Computed values

According to PBEsol, hexagonal La5Pb3As (No. 193) (after r2SCAN structural relaxation) (remark: its Fermi surface is small, so slight doping could change this greatly) has a ballistic-limit conductance per cross-sectional area, current crossing the (0001) plane of 0.0521 ×10¹⁵ S/m², a ballistic-limit conductance per cross-sectional area, current crossing the (10-10) plane of 0.0345 ×10¹⁵ S/m², a ballistic-limit conductance per cross-sectional area, current crossing the (11-20) plane of 0.0347 ×10¹⁵ S/m² and a ballistic-limit conductance per cross-sectional area, current crossing the (10-11) plane of 0.0473 ×10¹⁵ S/m².
According to r2SCAN+rVV10, the perovskite modification of SrGeO3 (stress-free, space group Pm-3m, pseudocubic axes a ≤ b ≤ c) (remark: not checked against measurements; its symmetry isn't settled; the gap is narrow, which makes responses unsure; from finite fields, so perhaps 2-3% low) has an a-axis high-frequency permittivity ε∞ of 4.19, a high-frequency dielectric constant along b of 4.19 and an ε∞ (E ∥ c) of 4.20.